Simulation summary

monoclinic Ga2ZrHf5N2 (Cm, No. 8) was studied in DFT-PBEsol, where its avg. distance from Ga to its 8 NNs equals 2.814 angstrom.